Simulation summary

crystal & system & method & remark & -1/-2 CTL relative to the GaN VBM [eV] \\
\hline
O_i near the Al2SiO5/GaN(0001) interface & 5.4 Å into the GaN from interface 2, the N face, (000-1), of GaN against Al2SiO5, bonded to 4 Ga at charge +2, bonded to 3 Ga at charge -2 & HISS & one site in one model; a metastable level in HSE06; the same calculation in HSE06 missed its lab check & 2.54 \\